NaLi2Sb (space group Fm-3m), carriers: electrons by PBEsol, with HSE06's band energies -> electron mobility from full matrix elements, along the best axis 210 cm²/(V s), weighted electron mobility, the mobility times the density-of-states mass to the power 3/2 95 cm²/(V s), momentum relaxation time of electrons 33 fs, size of the Seebeck coefficient with 10¹⁸ electrons per cm³, by that model 390 μV/K, acoustic phonons' share of the electrons' resistance, to the nearest 5% 0.0 %, electrons' density-of-states mass on HSE06's bands 0.59 mₑ
KInO2 (space group P63/mmc), carriers: electrons by PBEsol, with HSE06's band energies -> electron mobility from full matrix elements, along the best axis 180 cm²/(V s), electron mobility in the basal plane, where the crystal is tetragonal, trigonal or hexagonal 180 cm²/(V s), electron mobility along c, where the crystal is tetragonal, trigonal or hexagonal 120 cm²/(V s), weighted electron mobility, the mobility times the density-of-states mass to the power 3/2 30 cm²/(V s), momentum relaxation time of electrons 30 fs, acoustic phonons' share of the electrons' resistance 0.0 %
rock-salt ZnO, carriers: electrons by PBEsol, with HSE06's band energies -> electron mobility from full matrix elements, along the best axis 410 cm²/(V s), weighted electron mobility, the mobility times the density-of-states mass to the power 3/2 45 cm²/(V s), momentum relaxation time of electrons 55 fs, size of the Seebeck coefficient with 10¹⁸ electrons per cm³, by that model 260 μV/K, acoustic phonons' share of the electrons' resistance, to the nearest 5% 0.0 %, electrons' density-of-states mass on HSE06's bands 0.23 mₑ
RbTlO2 (space group R-3m), carriers: electrons by PBEsol, with HSE06's band energies -> electron mobility from full matrix elements, along the best axis 210 cm²/(V s), electron mobility in the basal plane, where the crystal is tetragonal, trigonal or hexagonal 210 cm²/(V s), electron mobility along c 130 cm²/(V s), weighted electron mobility, the mobility times the density-of-states mass to the power 3/2 31 cm²/(V s), momentum relaxation time of electrons 33 fs, size of the Seebeck coefficient with 10¹⁸ electrons per cm³, by that model 290 μV/K